In3PtNi2Mg3 (P-62m) was studied in DFT-r2SCAN, where its density of states at the Fermi level equals 0.36 per eV per atom.